First-principles data

| compound | symmetry | case | functional | mean transverse strain ε$_{trans}$ [%] |
|---|---|---|---|---|
| HfTaNb$_2$C$_4$ | P-6m2, No. 187 | -1.5% axial strain in the [0001] direction | GGA-PBE | 0.280 |